[RPBE on rescaled rev-vdW-DF2 geometries] subsurface B interstitial in Si-terminated RhSi(011) with the MnP structure, a, b, c labelled so that b < a < c, 1.3 B atoms per square nanometre, most stable site 2.15 to 4.3 Å beneath the surface (remark: the same calculation in rev-vdW-DF2 missed its lab check on pure metals): E_abs(B) vs. BH₃(g) − 3/2 H₂(g) (exothermic if < 0) = 0.36 eV, E − E(B on surface) = 0.16 eV
[rev-vdW-DF2] interstitial C in the Ti(0001) subsurface, areal carbon concentration 1.9 nm⁻², lowest-energy configuration with the atom 2.15–4.3 Å below the surface (remark: this method missed its lab check on pure metals; magnetic, but relaxed without spin): C absorption energy relative to CH₄(g) − 2 H₂(g) (negative if exothermic) = -0.75 eV, E − E(C on surface) = -1.14 eV